Computed values

With PBE+D3(BJ), we obtain for trigonal Te (ε = -4.5% along [1-100], all other strain components zero) a lowest optical-branch frequency at the BZ center (negative for an imaginary mode) of 75.72 cm⁻¹.